According to r2SCAN+rVV10, the (110) surface plane of dry ice (carbon dioxide) has a surface energy γ of 0.15 J/m².
At the r2SCAN level, the (51-1) Pd₈Au₂Te surface (space group C2/m, monoclinic) shows a surface energy γ of 1.20 J/m².
According to r2SCAN, the (011) NaMoN₂ surface (space group Pbca, orthorhombic) has a surface energy γ of 0.69 J/m².
At the r2SCAN level, the (10-12) Sc₃Bi₂P surface (space group P-3m1, trigonal) shows a surface energy γ of 0.55 J/m².
According to r2SCAN, the (001) Sc₂BiO surface (space group P4/nmm, tetragonal) has a surface energy γ of 0.53 J/m².
According to r2SCAN, the (10-3) YSc₃O₆ surface (space group P2₁/m, monoclinic) has a surface energy γ of 1.45 J/m².
At the r2SCAN+rVV10 level, the (21-30) surface of K6MnTe4 (space group P63mc) shows a surface energy γ of 0.32 J/m².
At the r2SCAN level, the (111) Cu₂ZnSiTeS₃ surface (space group Cm, monoclinic) shows a surface energy γ of 0.46 J/m².
According to r2SCAN+rVV10, the (102) Ba₂CdTe₃ surface (space group Pnma, orthorhombic) has a surface energy γ of 0.56 J/m².
At the r2SCAN level, the (01-12) NaAu₃₁S₁₆ surface (space group R-3m, rhombohedral) shows a surface energy γ of 0.41 J/m².
According to r2SCAN+rVV10, the (111) magnesium metal surface (space group P4₁32, cubic) has a surface energy γ of 0.78 J/m². Measurements on Mg (P63/mmc) find a mean surface energy of 0.79 J/m².
According to r2SCAN+rVV10, the (11-22) ScBe₂ surface (space group P6/mmm, hexagonal) has a surface energy γ of 1.75 J/m².
At the r2SCAN+D4 level, the (0001) surface of HfTeSe (space group P3m1) shows a surface energy γ of 0.12 J/m².
According to r2SCAN+rVV10, the (11-20) surface of SrGaGeH (space group P3m1) has a surface energy γ of 0.99 J/m².
At the r2SCAN level, the (20-21) surface of SrSi4O9 (space group P321) shows a surface energy γ of 1.33 J/m².
At the r2SCAN+rVV10 level, the (001) surface of CuIn2AsTe2 (space group I-4m2) (remark: may be polar) shows a surface energy γ of 0.99 J/m².
According to r2SCAN+rVV10, the (001) Sc₅MgAu₆ surface (space group Immm, orthorhombic) has a surface energy γ of 1.36 J/m².
At the r2SCAN level, the (103) surface of Cu3Mo2O9 (space group Pnma) shows a surface energy γ of 0.38 J/m².
According to r2SCAN+U+rVV10, the (11-23) TiVO₃ surface (space group R3c, rhombohedral) has a surface energy γ of 1.81 J/m².
According to r2SCAN, the (100) ScNbNi₂Sn₂ surface (space group I-42d, tetragonal) (spin polarization neglected) has a surface energy γ of 1.94 J/m².
According to RPBE, the (112) Y₂Ni₅Cu₅ surface (space group Pmmm, orthorhombic) (spin polarization neglected) has a surface energy γ of 1.46 J/m².
According to r2SCAN, the (101) surface of Sr2Zn5Si3 (space group P4mm) has a surface energy γ of 1.02 J/m².
According to r2SCAN, the (111) surface of Y5Ge6 (space group Cmmm) has a surface energy γ of 0.89 J/m².
According to r2SCAN+rVV10, the (011) Rb₃(SH)S surface (space group P2₁/c, monoclinic) has a surface energy γ of 0.21 J/m².